Simulation summary

Pt2Cu3Au2 [C2/m] by DFT-r2SCAN => reflectance at 450 nm 57 %, reflectance at 550 nm 62 %, reflectance at 633 nm 66 %, reflectance at 650 nm 66 %
dichromium pentoxide (Cr₂O₅) [P2₁2₁2₁] by r²SCAN+U => number of electrons in occupied 3d states per Cr atom 3.9, Cr 3d-band center vs. VBM (occupied states) -3.99 eV, number of electrons in occupied 2p states per O atom 4.7, O 2p-band center vs. VBM (occupied states) -3.25 eV
4H(b)-tantalum diselenide by r²SCAN+rVV10 => Ta 5d contribution to N(EF) in states per eV per Ta atom 0.98, Se 4p contribution to N(EF) in states per eV per Se atom 0.15
BaRh₃ [R3̄m] by DFT-r2SCAN => imaginary part of the interband dielectric function at 0.5 eV 135, imaginary part of the interband dielectric function at 0.75 eV 63, imaginary part of the interband dielectric function at 1 eV 49, imaginary part of the interband dielectric function at 1.25 eV 40, imaginary part of the interband dielectric function at 1.5 eV 31, imaginary part of the interband dielectric function at 2 eV 22
Gd₂PtBr₂ [R3̄m] by r²SCAN+rVV10 => abs(m_spin) on Gd (SOC) 7.13 μ_B, total spin moment M_spin with spin–orbit coupling (SOC) 15.21 μB per formula unit
V₂MnFeIr₂Al₂ [P4̄m2] by DFT-r2SCAN => net magnetic moment μ 0.00 μB/atom
La₆Pt₄Bi [Cmcm] by DFT-r2SCAN => electronic density of states N(EF) with SO coupling 0.57 per eV per atom
K5H3Cl2 [C2/m] by r²SCAN+rVV10 => conduction-band effective mass 0.74 m_e
Pt₃AlSi₅ [C2/c] by DFT-r2SCAN => D(EF) 0.15 per eV per atom
SrTa₂Ir₂ [I4/mmm] by DFT-r2SCAN => reflectance at 450 nm 44 %, reflectance at 550 nm 41 %, reflectance at 633 nm 42 %, reflectance at 650 nm 42 %
MgNiPt₄Ga₂ [P4/mmm] by DFT-r2SCAN => unscreened plasma frequency 3.10 eV, rms Fermi velocity ⟨v_F²⟩^(1/2) 5.02 ×10⁵ m/s, ρ·λ 30.1 ×10⁻¹⁶ Ω m², minimum plasma frequency 2.66 eV, largest intraband plasma frequency 3.84 eV, best-axis ρλ 22.4 ×10⁻¹⁶ Ω m²
KCeAgS3 [Cmcm] by r²SCAN+rVV10 => number of electrons in occupied 3p states per K atom 6.0, K 3p-band center vs. VBM (occupied states) -12.96 eV, number of electrons in occupied 4d states per Ag atom 9.8, Ag 4d-band center vs. VBM (occupied states) -3.54 eV, number of electrons in occupied 5d states per Ce atom 2.2, number of electrons in occupied 4f states per Ce atom 1.0
NdNi4B [P6/mmm] by DFT-r2SCAN => unscreened Drude ħω_p 3.52 eV, minimum unscreened plasma energy over polarizations 2.69 eV, energy of the lowest-lying plasmon 12.13 eV, Q_LSP (−ε′/ε″) at 633 nm 0.27, solar absorptivity of the opaque material 38 %, visible light transmittance of a 10 nm film 21 %
Zr₂MnAl [P4/mmm] by DFT-r2SCAN => shortest Zr–Mn bond length 2.95 Å, shortest Zr–Al bond length 2.98 Å
Y₂Ni₅Ga₄ [Fmmm] by DFT-r2SCAN => net magnetic moment μ 0.02 μB/atom
Nd₃B₂N₄ [Immm] by DFT-r2SCAN => product of resistivity and electron mean free path along the least favourable axis 73.8 ×10⁻¹⁶ Ω m²